| Formula | Symmetry | Functional | Voigt–Reuss–Hill shear modulus [GPa] | Young's modulus (Voigt–Reuss–Hill average) [GPa] | Elastic stiffness c11 [GPa] | Elastic stiffness c12 [GPa] | Elastic stiffness c13 [GPa] |
|---|---|---|---|---|---|---|---|
| CdAg2SiSe4 | No. 121 | DFT (PBEsol) | 15.54 | 42.83 | 71.41 | 52.02 | 51.85 |